Mg2SiO4 (Fd-3m), Li on Mg's site / r2SCAN with HSE06 band edges (remark: further charges may be stable) / zero-phonon line for electron capture in charge state 0 5.11 eV / reorganisation energy λ for electron capture by a centre of charge 0 1.40 eV / mean energy of the phonons coupled to electron capture by a center of charge 0 79 meV / lower bound on the electron–phonon coupling strength (Huang–Rhys S) for electron capture at defect charge 0 17.6 / classical NMP barrier (e⁻ capture, initial charge state 0) 2.47 eV / photoluminescence peak energy for radiative recombination of a conduction-band electron with the defect in charge state 0 3.71 eV
NbIrSi (Pnma, #62), (001) slab, top layer Nb, then Si / r2SCAN / work function φ 4.28 eV
ZnSe, Fe substituting for Zn / HSE06 / full width at half maximum of the emission band at room temperature for electron capture at charge +1 0.28 eV
BaAl(BO3)F2 (P-62c), Be on B's site, in the growth that favours it most / r2SCAN with HSE06 band edges (remark: further charges may be stable) / formation energy ΔE$_f$ with the Fermi level at the center of the bandgap 0.53 eV